{"compound": "Ta4Co5", "space_group": "I4/mmm", "method": "PBEsol", "density of states within about 0.2 eV of the Fermi level [states/eV per atom]": 0.988}
{"compound": "CdZn", "space_group": "Pm-3m", "method": "TM", "density of states within about 0.2 eV of the Fermi level [states/eV per atom]": 0.371}
{"compound": "Co3Cu3Al2 intermetallic", "space_group": "Amm2", "system": "(001) plane strained biaxially by -0.75%", "method": "PBEsol", "density of states within about 0.2 eV of the Fermi level [states/eV per atom]": 0.916, "spin polarisation near the Fermi level [%]": -48.54, "largest spin moment on one atom [μB]": 0.840, "energy relative to the unstrained cell [meV/atom]": 1.311, "mean in-plane stress, positive in tension [GPa]": -2.328}
{"compound": "cubic Laves phase Ir2U", "method": "PBEsol", "density of states within about 0.2 eV of the Fermi level [states/eV per atom]": 1.621, "spin polarisation near the Fermi level [%]": 40.65, "largest spin moment on one atom [μB]": 1.145}
{"compound": "FeCo2Pb intermetallic", "space_group": "Fm-3m", "method": "SCAN", "density of states within about 0.2 eV of the Fermi level [states/eV per atom]": 0.180, "mean Fermi velocity [10⁵ m/s]": 8.921, "spin polarisation near the Fermi level [%]": 76.10, "largest spin moment on one atom [μB]": 3.144}
{"compound": "LiRuSi2O6", "space_group": "R3", "method": "AM05+U+SOC", "density of states within about 0.2 eV of the Fermi level [states/eV per atom]": 0.506, "largest spin moment on one atom [μB]": 0.751, "largest orbital moment on one atom, in size [μB]": 0.112}
{"compound": "Sc3S", "space_group": "Cmcm", "method": "r2SCAN", "density of states within about 0.2 eV of the Fermi level [states/eV per atom]": 0.880}
{"compound": "Gd4BiSbO4", "space_group": "P4/mmm", "method": "PBEsol+SOC", "density of states within about 0.2 eV of the Fermi level [states/eV per atom]": 0.155, "largest spin moment on one atom [μB]": 6.729, "largest orbital moment on one atom, in size [μB]": 0.030}